We ran HSE06 hybrid DFT on a P vacancy near the HfO2/In-terminated InP(001) interface (8.0 Å deep in InP, measured from interface 1 (upper cation-terminated (001) face of InP against HfO2), 4 In neighbours) (remark: one site in one model; shallow levels aren't counted) and found that its most stable defect charge state with the Fermi energy at the valence-band maximum of InP is 3 e and its stable charge state for the Fermi level at the InP conduction band minimum is -1 e.